Q: What does r2SCAN with spin–orbit coupling + Boltzmann transport with a constant mean free path give for TlTe (I4/mcm, no. 140) (r2SCAN-relaxed structure) (remark: the same calculation in r2SCAN missed its lab check; without dispersion, so weakly bound layers or chains may lie too far apart; so anisotropic that a polycrystal's value can lie far from the mean)?
A: The apparent carrier concentration from the magnitude of the mean Hall coefficient at 295 K is 0.318 ×10²² cm⁻³ and the Hall mobility per nm of mean free path at 295 K is 3.27 cm2/V·s.

Task: estimate the r2SCAN+rVV10//rev-vdW-DF2 result for the reaction Ru(C2H5)Cp(CO)2(g) + 5/2 N2H4(g) → Ru(s) + C2H4(g) + 5 HCN(g) + 2 CO(g) + 11/2 H2(g) (remark: this method missed its lab check, putting depositions too far uphill).
Answer: reaction energy from total electronic energies 9.02 eV, Gibbs reaction energy at 200 °C, all gases at 1 bar each 0.52 eV, Gibbs reaction energy at 300 °C, all gases at 1 bar each -0.90 eV and Gibbs reaction energy at 400 °C, all gases at 1 bar each -2.32 eV

Q: What does rev-vdW-DF2 give for the band of the antisymmetric Si-N stretch of NH bonded to two Si (one mode per cell) on a-Si3N4 surface model with NH2 and NH terminations (areal densities of 4.3 and 4.3 nm⁻², respectively) (lateral cell size 1.2 nm²) (remark: one small patch, and a learned potential made the glass)?
A: The d_avg of the bonds involved in the stretching mode is 1.704 Å.

Task: estimate the r2SCAN+rVV10 result for AlMe3 adsorbed on α-cristobalite SiO2(101) with 2.4 OSiMe3 and 2.4 OH per nm² (coverage 0.61 per nm², intact) (remark: distant slab atoms move, so it may depend on the cell's size; one of several forms of this termination).
Answer: shortest bond from adsorbate Al to surface O 2.01 Å and maximum adsorption-induced Al–C bond length change 0.033 Å

Q: What does r2SCAN ΔSCF give for the nearest metal to an H on metal at an O vacancy holding one H (charge +1) in amorphous InGaZnO4 quenched at 270 K/ps (remark: not checked against measurements; a learned potential made the glass; without the cell's charged background, about 0.2 eV higher per unit of positive charge; some sites include a lasting rearrangement of the glass)?
A: The Zn 2p BE shift vs. the defect-free film's Zn mean (lowest of 8 Zn sites) is -0.16 eV and the maximum ΔEB(Zn 2p) over 8 Zn-occupied sites, referenced to the mean for Zn in the defect-free film is 0.87 eV.

Task: estimate the HSE06-D3(BJ)//r2SCAN+rVV10 result for the reaction Hf(NMe3)* + NMe3(g) → Hf(NMe3)2* at a top Hf atom (originally bonded to 4 O and 3 Cl) on chlorinated m-HfO2(-111), Cl areal density 9.2 × 10¹⁴ cm⁻² (lateral cell area of 1.31 nm²) (remark: not checked against measurements; a state may be metastable; includes the strain of a crowded layer; may include a rearrangement of the surface).
Answer: ΔE_uptake of the ligand -0.58 eV

Task: estimate the PBE0-D3(BJ) result for the gas-phase reaction SeCl(OiPr) → SeCl + OiPr.
Answer: Se-L bond length in the reactant (L = leaving ligand, bound through O) 1.760 Å, total Wiberg-Mayer bond index to the leaving ligand 0.94, relaxed force constant of the dissociating bond 378 N/m, sum of Bader atomic charges over the leaving ligand in the reactant -0.44 e and electronic bond dissociation energy without fragment relaxation 257 kJ/mol

Q: What does ωB97X-D3(BJ) give for the transition state of the gas-phase oxidative addition Ir(MeCp) + HI → IrH(MeCp)I (on the triplet potential energy surface)?
A: The unsigned imaginary frequency νi is 787 cm^-1, the Hirshfeld fragment charge (first reactant) is -0.20 e and the net unpaired spin population on the atoms from the first reactant is 1.77.